First-principles data

[r2SCAN meta-GGA] Be2 Ni1 Rh1 (Fm-3m): net magnetic moment μ = 0.00 μB/atom
[r2SCAN+U] Ca1 Fe3 O12 Ti4 (Im-3) (remark: the magnetic order is undecided): net magnetic moment μ = 0.60 μB/atom
[r2SCAN+rVV10] Mg2Cd2Te3Se (C2): net magnetic moment μ = 0.00 μB/atom
[r2SCAN+rVV10] B2 Ba1 S4 (Cc): net magnetic moment μ = 0.00 μB/atom